DFT results

Formula  Space group  Method  Remark  Mixing enthalpy with respect to C2/m MgSb$_2$F$_8$ and C2/m MgBi$_2$F$_8$ [meV per atom]
monoclinic BiF$_8$MgSb  Cm  optB86b-vdW  doubtful: the cell and its end members may not have kept one structure  6.307